rVV10 run on In2BiSbSe4Te2 (space group Cm) finished: formation energy = -0.34 eV/atom
r2SCAN+rVV10 run on Zr2TiS3Se3 (space group R3) finished: mean electron effective mass = 0.66 m_e